{"formula": "Sc3RuCoGa4", "sg": "P-6", "xc": "SevenNet-l3i5 (machine-learned potential)", "lowest zone-center optical phonon frequency (negative if imaginary) [cm^-1]": 84.37}
{"formula": "In3N2Sb", "sg": "P31m", "case": "+1% uniaxial strain along [0001]", "xc": "vdW-DF2", "electronic DOS in a window of about ±0.4 eV centered on the Fermi energy [states/eV per atom]": 0.234}